## TaMo4 (space group Fmmm), (010) surface, 9.1 Å film
PW91 results
remark: doubtful: it includes the strain energy of another functional's geometry
surface energy γ: 2.79 J/m2